DFT results

La3AlO6 (space group Cmc21, No. 36)
functional: r2SCAN meta-GGA
formation energy per atom: -3.63 eV per atom

K7Na3Zn4Ge4S17 (space group P-43m, No. 215)
functional: HSE06 hybrid DFT
formation energy per atom: -1.02 eV per atom

Be2NiO3 (space group P42/mmc, No. 131)
functional: r2SCAN meta-GGA
formation energy per atom: -2.30 eV per atom

Co3Ni (space group Pm-3m, No. 221)
functional: r2SCAN meta-GGA
formation energy per atom: -0.01 eV per atom

1T-TaSe2 (space group P-3m1, No. 164)
functional: vdW-DF-cx
formation energy per atom: -0.80 eV per atom

Be2Al3BS8 (space group P1, No. 1)
functional: r2SCAN meta-GGA
formation energy per atom: -1.07 eV per atom

AlTi(BO3)2 (space group P2/c, No. 13)
functional: r2SCAN+U
formation energy per atom: -2.99 eV per atom

Zr2Os3Sb2 (space group R3m, No. 160)
functional: r2SCAN meta-GGA
formation energy per atom: -0.37 eV per atom